Calculated properties

With HISS, we obtain for O vacancy with added H near the amorphous SiO2/amorphous InGaZnO4 interface (2.2 Å into the amorphous InGaZnO4 from interface 1) (remark: one site in one model; the glass itself may hold the carrier; the passivant doesn't stay bonded at the defect; includes a wider rearrangement of the stack; its depth differs with its charge; the same calculation in HSE06 missed its lab check) a Fermi level above the amorphous InGaZnO4 VBM at which charge states +3 and +1 have equal formation energy of 3.30 eV.
Calculations on a Ga atom (bonded to 4 O at 1.85 to 1.88 Å) in amorphous In-Ga oxide (In:Ga = 1:5) (defect-free, quenched sample 2) with LAK on r2SCAN geometries (remark: such values missed their lab check; a learned potential made the glass) yield a ⁷¹Ga QCC (C_Q) of 13.1 MHz.
With PBE0-D3(BJ)//ωB97X-D3(BJ), we obtain for the gas-phase dissociative electron attachment e⁻ + TiF2(NMe2)2 → TiF2(NMe2)⁻ + NMe2 (remark: not checked against measurements; a ground state's spin is unsure) a thermochemical threshold Eth(0 K) of 2.53 eV.
Calculations on the gas-phase ligand exchange Si(CH3)3(N(CH3)2) + AlCl3 → SiCl(CH3)3 + Al(N(CH3)2)Cl2 with PBE0-D3(BJ)//ωB97X-D3(BJ) (remark: not checked against measurements; the saddle lies below the separated products) yield an enthalpy of the singlet transition state relative to the separated reactants at 298 K of -17.2 kJ/mol.
With RPBE//rev-vdW-DF2, we obtain for PdF4 in Fdd2 (remark: not checked against measurements; counts from a falsely ferromagnetic state of an element) a harmonic formation free energy at 200 °C relative to solid Pd and gaseous F2 at 1 bar of -0.747 eV/atom, a harmonic formation free energy at 300 °C relative to solid Pd and gaseous F2 at 1 bar of -0.682 eV/atom and a harmonic formation free energy at 400 °C relative to solid Pd and gaseous F2 at 1 bar of -0.618 eV/atom.
Calculations on monoclinic P21/c ZrO2 with 6.25% cation-site La doping and 1.56% of O sites vacant for charge compensation (clamped to the polar phase's (001) plane at -2% biaxial strain, in its own lowest orientation, one quasi-random Zr30La2O63 cell) with r²SCAN (remark: not checked against measurements) yield a minimum pseudocubic lattice parameter of 4.997 Å, an intermediate pseudocubic lattice parameter of 5.211 Å and a longest pseudocubic lattice parameter of 5.409 Å.
With one-shot HSE06 on r2SCAN+rVV10 orbitals and geometries, we obtain for an isolated TiO2(112) slab of 6 cation layers cleaved from bulk anatase (I41/amd) (with 1 × (O added as a peroxide) on each face per 29 Å² cell) (remark: not checked against measurements; one-shot gaps come out too wide in this compound; the k-mesh can miss a band edge) an electron affinity from the bulk CBM, averaged over both surfaces of 4.89 eV.
With r2SCAN + Boltzmann transport with a constant mean free path, we obtain for RhScGe in P-62m (r2SCAN structure) (remark: not checked against measurements) an orbital MR (B ⊥ I, Bλ = 100 T nm, three-axis average) of 2.1 %, an orbital MR (B ⊥ I, Bλ = 1000 T nm, three-axis average) of 69 %, a three-axis-averaged longitudinal orbital magnetoresistance at Bλ = 100 T·nm of 1.2 % and a three-axis-averaged longitudinal orbital magnetoresistance at Bλ = 1000 T·nm of 30 %.
With transition-state theory on PBEsol with r2SCAN+rVV10's prefactor, we obtain for Fe_1 on Mo(110) (remark: the same calculation in r2SCAN+rVV10 missed its lab check on barriers) a hopping rate per path in the easiest direction at 25 °C of 28000 s⁻¹, a hopping rate per path in the easiest direction at 100 °C of 1.1e+06 s⁻¹, a hopping rate per path in the easiest direction at 250 °C of 6.5e+07 s⁻¹ and a hopping rate per path in the easiest direction at 400 °C of 6.3e+08 s⁻¹.
With LDA on r2SCAN geometries, we obtain for the extrinsic SF on (111) in ZnSe in F-43m an electron potential-energy step across the fault, towards the cation face of 0.001 eV.
With rev-vdW-DF2 on r2SCAN+rVV10 geometries, we obtain for one Ne atom in a-SiO2 after densification (at one cell's lowest site, centred 2.77 Å from the nearest atom of the undisturbed glass, closest contact Ne to O 2.79 Å) (remark: not checked against measurements; the glass is a bond-switching model) a binding energy of the dissolved species in the host (free gas as zero, negative if bound) of -0.04 eV.
With r2SCAN+rVV10, we obtain for an unsupported (110) nanosheet comprising 8 cationic layers of c-HfO2 (Fm-3m) (bare) (remark: not checked against measurements) a polymorph energy of the bulk from which the slab was cut, measured from the monoclinic (P21/c) bulk of 203.1 meV per cation.
Calculations on the first transition state for hydrolysis of the Ga-P bond of the GaP cluster model Ga(OH)2(H2O)-PH2 in aqueous solution (3 further explicit waters, in pure water, hydrolysis; at this point: H transfer) with B3LYP-D4/C-PCM yield a Ga(central)–P(leaving) bond length of 2.378 Å and a magnitude of the unstable-mode frequency of 1148 cm⁻¹.
Calculations on an O vacancy near the interface of HfO2/SiO2 on Si0.75Ge0.25(001) strained to Si (1.2 Å into the amorphous SiO2 from interface 1, the upper (001) face of Si0.75Ge0.25 against SiO2, total charge 0, reaction: Si-Si + H2 → Si-H + H-Si) with HSE (remark: one path at one site in one model; not checked against measurements) yield an initial-state energy on the reaction path, measured from the bare neutral site and isolated H2 of -0.20 eV, a TS energy referenced to the separated reactants, neutral site and gas-phase H2 of 1.87 eV and a final-state energy, EFS, with the bare neutral site and H2 in the gas phase as the energy zero of -1.41 eV.
With r2SCAN+rVV10, we obtain for ZrO2 (polar orthorhombic Pca2₁) doped with Yb on 12.5% of the cation sublattice and charge-balanced by vacancies on 3.12% of O sites (stress-free, one quasi-random Zr28Yb4O62 cell) (remark: not checked against measurements) an average high-frequency dielectric constant ε∞ of 4.88.
Calculations on cyclo[CH(SiH2)CHCHCHCH]* → Cp* + SiH2* on Ni-terminated δ-Ni2Si(100) (* = adsorbed, axes b < a < c) with RPBE//rev-vdW-DF2 (remark: no saddle, as the path falls straight to the products) yield an E_max(proposed path) − E(adsorbed reactant) of 0.62 eV.
Calculations on one Bi atom on free-standing monolayer 1H-MoSe2 with two Se vacancies, one in each face and as close as they can be (where it lands, in a periodic sheet of 79 atoms) with HSE06+rVV10 on r2SCAN+rVV10 geometries yield a highest occupied level relative to vacuum on the atom side of -5.51 eV and a lowest unoccupied molecular orbital (LUMO) energy with respect to the vacuum on the atom's side of the sheet of -4.83 eV.
With PBEsol ΔSCF on r2SCAN+rVV10 geometries, we obtain for a surface Ti atom (bonded to 8 Si, and to Cl and Mo of the adsorbate; 0.1 Å above the adsorbate-free surface's top heavy atom) beside reacted MoO2Cl2 (split into ClMoO2 (on Si and Ti) and Cl (on Ti)) on bare C54-TiSi2(001) (coverage 0.64 per nm²) (remark: its lab check passed, but had no case like this; the thin slab distorts; the surface is metastable, as it has a lower form; its calibration, in a metal, may not carry over; other products may be lower) a binding energy of the Ti 2p3/2 photoemission line (zero at the Fermi level, calibrated using one measured line) of 453.94 eV.
With rev-vdW-DF2, we obtain for the reaction HCOOH* → COOH* + H* on Ir(111) precovered with 11.6 F per nm² (1.03 nm² cell) (remark: this method missed its lab check on clean surfaces' barriers) an activation energy (Ea) relative to the adsorbed reactant state of 0.82 eV, an Ea of the reverse step, with the products adsorbed apart as the reference of 1.09 eV and a change in transition-state energy from the clean surface, with both energies relative to the gas of -0.80 eV.
With RPBE, we obtain for a Si dangling bond (backed by three Si) near the interface of SiO2 on Si0.75Ge0.25(001) strained to Si (0.8 Å into the Si0.75Ge0.25 from interface 2, total charge 0, reaction: Si-H → bare Si + H in a nearby bond) (remark: one path at one site in one model; the same calculation in HSE06 missed its lab check) an Ea,fwd of 2.19 eV.
Calculations on the dissociation of adsorbed CH2CCH into adsorbed CH2 and CHC on the Si-terminated NiSi2(111) surface with r2SCAN+rVV10//rev-vdW-DF2 (remark: the same calculation in rev-vdW-DF2 missed its lab check) yield an activation energy (Ea) relative to the adsorbed reactant state of 2.31 eV.
With GGA-PBEsol, we obtain for YCo2B2 in I4/mmm (remark: not checked against measurements) a total Fermi surface area, summed over both spins of 22.4 Å⁻², a ⟨vF⟩ of 5.49 ×10⁵ m/s and a g(EF), electronic density of states per atom at the Fermi level of 0.304 states/(eV atom).
Calculations on a regular Si-Si bond near the interface of SiO2 on Si0.5Ge0.5(001) strained to Si (1.6 Å into the Si0.5Ge0.5 from interface 1, at a site bonded to 1 Ge + 1 O + 2 Si) with HISS (remark: one site in one model; one charge is only metastable; the same calculation in HSE06 missed its lab check) yield a +1/0 trap level above the Si0.5Ge0.5 valence band edge of -1.30 eV.
Calculations on the vapor-phase conversion of NbCl5 and AlH(CH3)2 into NbHCl4 and Al(CH3)2Cl by exchange of ligands with ωB97M-V//ωB97X-D3(BJ) (remark: not checked against measurements) yield an enthalpy change from reactants to products at 298 K of -78.8 kJ/mol, a ΔGr at 1 bar and 100 °C of -84.3 kJ/mol, a ΔGr at 1 bar and 200 °C of -85.9 kJ/mol, a ΔGr at 1 bar and 300 °C of -87.4 kJ/mol and a ΔGr at 1 bar and 400 °C of -89.0 kJ/mol.
With r2SCAN-D4//rev-vdW-DF2, we obtain for solid Zn(tmeda)(C3H9SSi)2 (C3H9SSi has SMILES C[Si](C)(C)[S-]) (molecular crystal, space group C2/c, 6 formula units per primitive cell, an ordered model of a disordered crystal) (remark: the same calculation in rev-vdW-DF2 missed its lab check on differences between like compounds) an electronic sublimation energy (no vibrational corrections) of 125.6 kJ/mol, a heat of sublimation at 298 K (approximated as static energy − 2RT) of 120.7 kJ/mol and a D4 term of the sublimation energy excluding zero-point and thermal effects of 76.4 kJ/mol.
Calculations on F_O in amorphous In-Ga oxide (In:Ga = 2:1) (at an O site originally bonded to Ga at 1.84 Å, In at 2.11 Å, In at 2.20 Å) with HISS (remark: a learned potential made the glass; not checked against measurements; one site in one model) yield a charge-state transition level (+1/-1) under the CBM of -0.68 eV.
Calculations on an O atom (bonded to 2 In and 1 Ga; 3.87 Å from the defect) at interstitial H (charge -1; as a hydroxyl; nearest metals Zn at 2.3 Å, Zn at 2.5 Å, In at 2.6 Å, In at 2.6 Å and Ga at 3.0 Å) in amorphous InGaZnO4 (cooled at 3 K/ps) with r²SCAN (remark: such values missed their lab check; a learned potential made the glass; it may ionize in a larger cell; metals trap two of the electrons, and in HSE06 such forms are almost never as stable as charge +1) yield a nuclear quadrupole coupling constant C_Q of ¹⁷O of 5.65 MHz and a quadrupolar asymmetry parameter ηQ of 0.08.
Calculations on the reaction Ge-H* + SiMe3(NMe2) → Ge-SiMe3* + HNMe2 (SiMe3(NMe2) = (dimethylamino)trimethylsilane) on (2×1)-reconstructed Si0.5Ge0.5(100) with each dimer atom capped by one H (1.22 nm² cell, gas at 10 Pa) with transition-state theory on HSE06-D3(BJ)//r2SCAN+rVV10 (remark: r2SCAN+rVV10 missed its lab check on sticking probabilities; one random arrangement of the alloy) yield a log10 of the site-normalized net reaction rate in s⁻¹ at 150 °C, with competing channels neglected of -7.5, a log10 of the site-normalized net reaction rate in s⁻¹ at 250 °C, with competing channels neglected of -6.4, a log10 of the site-normalized net reaction rate in s⁻¹ at 350 °C, with competing channels neglected of -5.7 and a log10 of the site-normalized net reaction rate in s⁻¹ at 450 °C, with competing channels neglected of -5.1.
With HSE06 on r2SCAN geometries, we obtain for a Ga atom (bonded to 6 O; 2.50 Å from the defect) at interstitial H (charge +1; as a hydroxyl; nearest metals Ga at 2.4 Å, Ga at 2.5 Å, Ga at 2.6 Å, Ga at 2.6 Å and Ga at 2.7 Å) in glassy Ga2O3 (remark: such values missed their lab check; a learned potential made the glass) a ⁷¹Ga QCC (C_Q) of 9.2 MHz.
Calculations on CpH adsorbed on hydroxylated α-Al2O3(0001), with 15.3 bridging OH per nm² (coverage 0.73 per nm², intact) with r2SCAN+rVV10 yield an adsorption-induced deformation energy of the surface of 0.02 eV, a ΔE_def of the adsorbate of 0.00 eV, an adsorbate-surface interaction energy E_int at the adsorbed geometry of -0.56 eV and an E_ads,nl (nonlocal dispersion part of the adsorption energy) of -0.29 eV.
With rev-vdW-DF2 on r2SCAN+rVV10 geometries, we obtain for the reaction Si-H + H2 → Si-H + H2 of one molecule with one Si-H bond in SiN:H (amorphous, H content 20 at.%, model Si44N62H26) (at one 1.45 Å bond picked as typical, with the attacked Si bonded to 1 H and 3 N, and the leaving H to 1 Si) (remark: barely checked against measurements; the glass is a bond-switching model; probably about 0.2 eV too low, to judge by coupled cluster on molecules; a higher saddle may lie on the way) a transition-state energy relative to the gas-phase molecule and pristine glass of 2.58 eV and a reaction barrier measured from the molecule's most stable state beside the bond of 2.02 eV.
Calculations on gaseous SO2H2 (name: dihydridodioxosulfur) with binary-encounter-Bethe (BEB) theory on Hartree-Fock orbitals with an ωB97M-V threshold (remark: not checked against measurements) yield an electron-impact ionisation rate coefficient for Maxwellian electrons at kT = 2 eV of 3.9e-17 m³/s, an electron-impact ionisation rate coefficient for Maxwellian electrons at kT = 3 eV of 4.8e-16 m³/s, an electron-impact ionisation rate coefficient for Maxwellian electrons at kT = 5 eV of 4.4e-15 m³/s and an electron-impact ionisation rate coefficient for Maxwellian electrons at kT = 10 eV of 2.9e-14 m³/s.